DFT results

Formula	Method	Remark	Result
amorphous B50Y32Al18 oxynitride with 20% N	r2SCAN+rVV10	a learned potential made the glass	mean Born effective charge of aluminum 2.76 e; mean Born effective charge of boron 2.10 e; mean Born effective charge of nitrogen -2.15 e; mean Born effective charge of oxygen -1.96 e; mean Born effective charge of yttrium 3.69 e
melt-quenched amorphous Ga$_{30}$S$_{70}$	r2SCAN+rVV10	a learned potential made the glass; its conductivities tend to be high	minimum thermal conductivity κ$_{min}$ at 300 K from the Cahill model 0.47 W/mK; high-T Cahill-Watson-Pohl minimum thermal conductivity 0.49 W/mK; longitudinal sound speed c$_{L}$ 3.47 km s⁻¹; shear wave velocity 1.97 km s⁻¹
a-Co$_{71}$P$_{21}$Mo$_{8}$	r²SCAN	a learned potential made the glass	vibrational specific heat (harmonic, T = 100 K) 0.224 J/(g K); vibrational specific heat (harmonic, T = 150 K) 0.309 J/(g K); vibrational specific heat (harmonic, T = 200 K) 0.357 J/(g K); vibrational specific heat (harmonic, T = 250 K) 0.384 J/(g K); vibrational specific heat (harmonic, T = 300 K) 0.401 J/(g K); vibrational specific heat (harmonic, T = 400 K) 0.419 J/(g K)
amorphous In70Zn30 oxide	r2SCAN with HSE06's shift	a learned potential made the glass	refractive index n at λ = 633 nm 2.178
melt-quenched amorphous C$_{63}$B$_{20}$N$_{17}$ (2.877 g/cc)	r2SCAN+rVV10	a learned potential made the glass; this method failed its lab check; its conductivities tend to be low	κ$_{AF}$ at 300 K 1.99 W/mK; thermal diffusivity α at 300 K 0.912 mm²/s
melt-quenched amorphous Al$_{0.73}$Hf$_{0.27}$O$_{0.702}$N$_{0.622}$	r2SCAN+rVV10	a learned potential made the glass	vibrational specific heat (harmonic, T = 500 K) 0.559 J/(g K); vibrational specific heat (harmonic, T = 600 K) 0.586 J/(g K)
amorphous As18Se82	r2SCAN with HSE06's shift	a learned potential made the glass; this method failed a lab check: Tauc gap, between like materials	computed Tauc optical gap 1.510 eV
melt-quenched amorphous Si$_{15}$Ge$_{12}$Te$_{38}$Se$_{35}$	r2SCAN+rVV10	a learned potential made the glass; this method failed its lab check; its conductivities tend to be low	κ$_{AF}$ at 300 K 0.125 W/mK; thermal diffusivity α at 300 K 0.108 mm²/s
melt-quenched amorphous 84SiO$_{2}$-16BaO (mol%)	r2SCAN+rVV10	a learned potential made the glass	vibrational specific heat (harmonic, T = 100 K) 0.238 J/(g K); vibrational specific heat (harmonic, T = 150 K) 0.351 J/(g K); vibrational specific heat (harmonic, T = 200 K) 0.445 J/(g K); vibrational specific heat (harmonic, T = 250 K) 0.522 J/(g K); vibrational specific heat (harmonic, T = 300 K) 0.587 J/(g K); vibrational specific heat (harmonic, T = 400 K) 0.687 J/(g K)
melt-quenched amorphous Ge$_{38}$Se$_{40}$Te$_{22}$	r2SCAN+rVV10	a learned potential made the glass; its conductivities tend to be high	minimum thermal conductivity κ$_{min}$ at 300 K from the Cahill model 0.27 W/mK; high-T Cahill-Watson-Pohl minimum thermal conductivity 0.28 W/mK; longitudinal sound speed c$_{L}$ 2.31 km s⁻¹; shear wave velocity 1.28 km s⁻¹
melt-quenched amorphous Si$_{58}$H$_{42}$ (1.839 g/cc)	r²SCAN	a learned potential made the glass	zero-frequency dielectric constant 8.904
amorphous La53Ti33Si14 oxide	r2SCAN+rVV10	a learned potential made the glass	vibrational specific heat (harmonic, T = 100 K) 0.193 J/(g K); vibrational specific heat (harmonic, T = 150 K) 0.280 J/(g K); vibrational specific heat (harmonic, T = 200 K) 0.345 J/(g K); vibrational specific heat (harmonic, T = 250 K) 0.393 J/(g K); vibrational specific heat (harmonic, T = 300 K) 0.428 J/(g K); vibrational specific heat (harmonic, T = 400 K) 0.474 J/(g K)
melt-quenched amorphous Ge$_{32}$Sn$_{14}$S$_{54}$	r2SCAN+rVV10	a learned potential made the glass; this method failed its lab check; its conductivities tend to be low	Allen–Feldman κ at 600 K 0.241 W/mK
amorphous As38Ge22Se28.4Te11.6	r2SCAN+D3	a learned potential made the glass	computed electronic gap not counting tail states 1.291 eV
a-Co$_{40}$B$_{34}$Fe$_{26}$	r²SCAN	a learned potential made the glass	vibrational specific heat (harmonic, T = 100 K) 0.218 J/(g K); vibrational specific heat (harmonic, T = 150 K) 0.327 J/(g K); vibrational specific heat (harmonic, T = 200 K) 0.400 J/(g K); vibrational specific heat (harmonic, T = 250 K) 0.450 J/(g K); vibrational specific heat (harmonic, T = 300 K) 0.484 J/(g K); vibrational specific heat (harmonic, T = 400 K) 0.526 J/(g K)
a-Co$_{50}$Fe$_{36}$B$_{14}$	r²SCAN	a learned potential made the glass	density 8.06 g cm⁻³